Calculated properties

NaAlSe₂ (I4̄2d, no. 122), selenium-site phosphorus (PSe), site fraction 1/16 by PBEsol+SOC → total magnetic moment per cell 0.998 Bohr magnetons, largest on-site spin moment 0.317 Bohr magnetons, highest atom-resolved orbital moment mL in absolute value 0.001 Bohr magnetons